the (21-32) twin boundary in WC-type MoP | RPBE (remark: not checked against measurements) | interfacial energy of the grain boundary: 1.773 J/m²
Σ57 (774)[1-10] symmetric tilt grain boundary in bcc Nb | r2SCAN (remark: this method missed its lab check) | specific grain boundary energy: 1.24 J/m² | excess volume per area, ΔV/A: 0.10 Å
Σ3 (112)[1-10] symmetric tilt grain boundary in rock-salt HfN | r2SCAN (remark: not checked against measurements) | specific grain boundary energy: 1.732 J/m² | excess volume per area, ΔV/A: 0.79 Å
the Σ13 (320)[001] symmetric tilt grain boundary in rock-salt TiC | RPBE (remark: not checked against measurements) | interfacial energy of the grain boundary: 2.184 J/m²